r²SCAN+rVV10 gives ordered Mg$_{0.5}$Cd$_{0.5}$S (F$\bar{4}$3m) an enthalpy of formation of -1.2 eV atom⁻¹.

DFT (r2SCAN) gives MgMn$_{6}$In$_{2}$Ga$_{2}$Sn$_{2}$ (P6/mmm) a maximum atomic magnetic moment μ$_{max}$ of 3.57 μ_B, a magnetization of 0.00 T, a magnitude of the spin polarisation of the Fermi-level density of states of 0.0 % and a FM stabilisation energy against the most favourable competing order of -52 meV per magnetic atom.

PBE linear response, mean field predicts that Mn$_{7}$Bi$_{8}$ (P$\bar{3}$m1) (transition: Curie) has a T$_{C}$^MFA (linear response) of 726 K.

DFT (r2SCAN) gives Ba$_{2}$SrMoO$_{6}$ (R3) an atomic volume of 17 Å³/atom.

DFT (PBE) predicts that Zr$_{3}$Os$_{4}$Si$_{2}$ (P$\bar{6}$2m) has an enthalpy of formation of -0.6 eV atom⁻¹.

DFT (r2SCAN) gives BeB$_{2}$N$_{2}$ (P6$_{3}$/mmc) a net magnetic moment μ of 0.0 μ_B/atom.

DFT (r2SCAN) gives Cs2Pb2S3 (R-3m) a net magnetic moment μ of 0.0 μ_B/atom.

DFT (PBE) predicts that ZrIr$_{3}$B$_{2}$ (P6/mmm) has an enthalpy of formation of -0.6 eV atom⁻¹.